crystal	functional	remark	result
crystalline Mo3ScN4 on top of amorphous HfO2, interfacial oxygen 2 nm⁻²	r²SCAN with HSE06 band edges	a learned potential made the glass; doubtful	hole barrier 3.699 eV
Ru-ended RuSi(111)–Sb(0001) interface	r²SCAN+rVV10	-	work of separation 1.60 J/m²; contact angle 0 degrees; spacing 2.04 Å
TiGe2–InP(110) interface	DFT-r2SCAN	-	interface energy 0.73 J/m²
Ru3Y on top of amorphous HfO2	DFT-r2SCAN	a learned potential made the glass; this method failed a lab check: effective work function on HfO₂	effective work function 3.621 eV